compound; symmetry; functional; remark; mean density of states in a window of roughly ±0.2 eV centred on EF [states/eV per atom]; spin polarization P close to the Fermi level [%]; maximum atom-resolved spin moment [Bohr magnetons]
Pt3Fe3V2; Pmmm; DFT-PBEsol; doubtful; 0.606; -71.95; 2.491